Calculated properties

Task: estimate the r²SCAN on HSE06 geometries result for the C$_{Al}$–V$_{Al}$ pair in α-alumina (R-3c, No. 167) (charge +1, spin 3/2, about C1 symmetry, nucleus: Al with 6 O at 1.83 to 1.98 Å, 1.87 Å from the atom with the most spin) (remark: a state with opposed spins is lower; the ground state is unsure).
Answer: ²⁷Al C$_{Q}$ -2.49 MHz and Voronoi spin population of the atom -0.007 electrons

Q: What does PBE0-D3(BJ)/SMD//B3LYP-D4 with no outer waters give for the aqueous conversion of [La(HO2)(OH)(H2O)6]⁺ (distorted capped square antiprismatic, singlet, ligand bound by 1 O and 1 OH, protonated at coordinated O) to [La(HO2)(OH)(H2O)3]⁺ (trigonal prismatic, singlet, ligand bound by 1 O and 1 OH, protonated at coordinated O) (balanced by liquid water; ligand, in any protonation state: peroxide) (remark: not checked against measurements)?
A: The standard Gibbs energy change at 25 °C is -12.7 kJ/mol.

Task: estimate the GGA-PBEsol result for TiO$_{2}$ in the anatase structure with 1 interstitial Be accompanying 1 Be-for-Ti substitution per 8 formula units (most stable configuration found, cell and ions fully relaxed, P1 symmetry, ideal anatase axes (a ≤ b), single-domain response at fixed strain, T = 0 K) (remark: the same calculation in r2SCAN+rVV10 missed its lab check; the cell is polar, so this may be a frozen ferroelectric's response).
Answer: orientationally averaged static dielectric constant 46.7, static relative permittivity along the a axis 57.9, static ε$_{r}$ along b 58.7 and static relative permittivity along the c axis 23.5

Q: What does HSE06 on r²SCAN+rVV10 geometries give for polar orthorhombic (Pca21) HfO2 with Ca on 3.12% of the cation sites and compensating vacancies on 1.56% of the O sites ((111) film at -3% biaxial strain, one quasi-random Hf31CaO63 cell, uniform polarization reversal with oxygen crossing the cation planes, through Pbcm)?
A: The calculated energy gap (at the transition state) is 4.9 eV.